Calculated properties

Within hybrid DFT (HSE06), W₅V₄ (100) (I4/mmm) (9.2 Å thick film) (remark: doubtful: it includes the strain energy of another functional's geometry) is found to have a surface energy γ of 3.14 J m-2.

AlFe₂B₂ (101) (P4/mbm) (8.8 Å thick film) was studied in DFT (PBEsol), where its surface energy γ equals 2.77 J m-2.

Fe₃N₂ (001) (Pnma) (16.5 Å thick film) was studied in hybrid DFT (HSE06) (remark: doubtful: it includes the strain energy of another functional's geometry), where its surface energy γ equals 1.66 J m-2.

RuMoGe (112̄0) (P6̄m2) (8.4 Å thick film) was studied in DFT (r2SCAN), where its surface energy γ equals 2.31 J m-2.

NbTiHf₂N₄ (112̄0) (R3m) (4.7 Å thick film) was studied in r2SCAN+D3(BJ) (remark: doubtful: it includes the strain energy of another functional's geometry), where its surface energy γ equals 3.16 J m-2.

Within r2SCAN+rVV10, Sn₄Ni₂Pd (001) (C2/m) (10.1 Å thick film) is found to have a surface energy γ of 1.27 J m-2.

The (100) surface of SrPtAuSn2 (P4/nmm) (4.7 Å film) was studied in hybrid DFT (HSE06) (remark: doubtful: it includes the strain energy of another functional's geometry), where its surface energy γ equals 0.70 J m-2.

Al₃Co₄Ta (100) (I4/mmm) (4.1 Å thick film) was studied in PBEsol+SOC (remark: doubtful: it includes the strain energy of another functional's geometry), where its surface energy γ equals 2.37 J m-2.

beta-FeBiO₃ (001) (Pnma) (10.7 Å thick film) was studied in hybrid DFT (HSE06) (remark: not the ground state; doubtful: it includes the strain energy of another functional's geometry), where its surface energy γ equals 0.80 J m-2.

The (11-20) surface of Ga4AlAs3Sb2 (R3m) (4.1 Å film) was studied in PET-OMat-S (machine-learned potential), where its surface energy γ equals 0.39 J m-2.

Pt₃Ir (100) (P4/nmm) (4.1 Å thick film) was studied in DFT (r2SCAN) (remark: doubtful: it includes the strain energy of another functional's geometry), where its surface energy γ equals 2.37 J m-2.

GaMo₂B (112̄0) (P6₃/mmc) (6.2 Å thick film) was studied in DFT (PBEsol), where its surface energy γ equals 3.06 J m-2.

Au₆Pd₂Cr (100) (C2/m) (11.5 Å thick film) was studied in DFT (PBEsol) (remark: not the ground state), where its surface energy γ equals 1.30 J m-2.

Within PET-OMat-S (machine-learned potential), SnTe₂ (101̄1) (P3̄m1) (9.3 Å thick film) is found to have a surface energy γ of 0.32 J m-2.

AgAuPdCa (100) (I4̄m2) (6.3 Å thick film) was studied in DFT (PBEsol), where its surface energy γ equals 1.00 J m-2.

Within DFT (PBEsol), the (11-20) surface of MnHgSe2 (R-3m) (6.7 Å film) is found to have a surface energy γ of 0.55 J m-2.

Within PET-OMat-S (machine-learned potential), the (10-10) surface of Mg2Eu (P63/mmc) (16.2 Å film) is found to have a surface energy γ of 0.57 J m-2.

Al₄CuNiRu₂ (100) (I4mm) (8.0 Å thick film) was studied in DFT (PBEsol), where its surface energy γ equals 2.13 J m-2.

Within LDA (VWN), L10 PtV (110) (17.0 Å thick film) (remark: doubtful: it includes the strain energy of another functional's geometry) is found to have a surface energy γ of 3.16 J m-2.

Within DFT (LDA), AuCoHf₂ (010) (P2₁/m) (8.3 Å thick film) (remark: doubtful: it includes the strain energy of another functional's geometry) is found to have a surface energy γ of 2.19 J m-2.

Within DFT (PBEsol), In₅Sr (101̄0) (P6/mmm) (9.0 Å thick film) is found to have a surface energy γ of 0.66 J m-2.

Within SevenNet-0 (machine-learned potential), the (010) surface of Sc6Au5Ag (Cmmm) (14.3 Å film) is found to have a surface energy γ of 0.78 J m-2.

Within PET-OMat-S (machine-learned potential), InZnMg (112̄0) (P6̄m2) (13.9 Å thick film) is found to have a surface energy γ of 0.50 J m-2.

The (001) surface of PtNi2 (I41/amd) (11.0 Å film) was studied in MEAM (force field), where its surface energy γ equals 2.15 J m-2.